Crystal & Case & Functional & Remark & Result \\
\hline
transfer of PF2 from adsorbed Mo(PF2) to the Mo(110) surface, leaving a Mo adatom & - & r2SCAN+rVV10//rev-vdW-DF2 & the same calculation in rev-vdW-DF2 missed its lab check; the saddle has no imaginary mode on a rigid slab & activation barrier from the adsorbed reactant 0.15 eV \\
*SiI2N(C(CH3)(NCH3))(CH3) → *Me-amd + *SiI2 on CoSi2(111) (Si-term.) & Me-amd: N,N'-dimethylacetamidinate & optB88-vdW//rev-vdW-DF2 & the same calculation in rev-vdW-DF2 missed its lab check & activation barrier from the adsorbed reactant 0.72 eV \\
reaction Al(iPr-amd)(CH3)* → Al(iPr-amd)* + CH3* on Al/Ni-terminated NiAl(110) & iPr-amd: N,N'-diisopropylacetamidinate & RPBE//rev-vdW-DF2 & - & activation barrier from the adsorbed reactant 0.44 eV \\
dissociation of adsorbed SiHCl into adsorbed SiCl and H on Rh(211) & - & r2SCAN+rVV10//rev-vdW-DF2 & the same calculation in rev-vdW-DF2 missed its lab check; the slab's lower magnetic state isn't used & activation barrier from the adsorbed reactant 0.07 eV \\
reaction Cu(acac)2* → Cu(CH3C(O)CHC(CH2)O)(acac)* + H* on Al-terminated θ-CuAl2(001) precovered with 15.9 Al per nm² & 1.83 nm² cell, acac: acetylacetonate & r2SCAN+rVV10//rev-vdW-DF2 & the same calculation in rev-vdW-DF2 missed its lab check on clean surfaces' barriers; a bond is so stretched that an adsorbate may be little more than its pieces; an adsorbed state may be short-lived; it may split as it lands & activation barrier from the adsorbed reactant 1.28 eV \\
HCOOH(ads) → HCO(ads) + OH(ads) on Ru(0001) & - & RPBE//rev-vdW-DF2 & - & activation barrier from the adsorbed reactant 0.57 eV; energy of the transition state relative to the gas-phase reactant 0.38 eV \\
elementary step cyclo[CH(SiH)CHCHCHCH]* ⟶ cyclo[CH(Si)CHCHCHCH]* + H* on the Si-terminated (111) facet of TiSi2 in the C54 structure & - & r2SCAN+rVV10//rev-vdW-DF2 & the same calculation in rev-vdW-DF2 missed its lab check & activation barrier from the adsorbed reactant 0.47 eV \\
the reaction Ti(NH2)F* → TiF* + NH2* on N/Ti-terminated TiN(100) & - & optB88-vdW//rev-vdW-DF2 & the same calculation in rev-vdW-DF2 missed its lab check; the saddle is mainly another motion than the bond's breaking; the top lies below the separated reactants or products & activation barrier from the adsorbed reactant 1.89 eV \\
Ta(NH)Br5* → TaBr5* + NH* on the N-terminated ε-TaN(10-11) surface & - & rev-vdW-DF2 & this method missed its lab check; only an estimate, as no saddle converged; a reactant or product has no intact minimum; further bonds break past the saddle & activation barrier from the adsorbed reactant 0.59 eV \\
CH2C(CH2)NC(CH2)N* decomposition to CH2C(CH2)N* + CH2CN* on an Ni-terminated δ-Ni2Si(100) slab with axes labelled so that b < a < c & - & rev-vdW-DF2 & this method missed its lab check & activation barrier from the adsorbed reactant 1.05 eV \\
the reaction CH3CNHCH* → CH3CNCH* + H* on Ir(111) & - & r2SCAN+rVV10//rev-vdW-DF2 & the same calculation in rev-vdW-DF2 missed its lab check & activation barrier from the adsorbed reactant 1.98 eV \\
CH2CH* fragmentation step giving CH2* + CH* on a RhAl(110) slab with an Al/Rh mixed termination & - & r2SCAN+rVV10//rev-vdW-DF2 & the same calculation in rev-vdW-DF2 missed its lab check; the saddle has no imaginary mode on a rigid slab & activation barrier from the adsorbed reactant 1.69 eV \\